Simulation summary

According to r2SCAN, La8Ru2Rh3 in C2/m has a calculated band gap E$_g$ of 0.00 eV.